Crystal; Symmetry; Functional; Remark; Formation energy [eV atom⁻¹]
Pb7SnS8; Fm-3m; DFT-HSE06; -; -0.52
MoCrPt6; P4/mmm; BEEF-vdW; doubtful: it includes the strain energy of another functional's geometry; -0.19